Calculated properties

[PBEsol] Ti3CN2 in P-3m1, neutral Ti vacancy (site 1 of 3), 48-atom cell: density of electronic states g(E) within roughly 0.4 eV on either side of the Fermi level = 0.296 states/eV per atom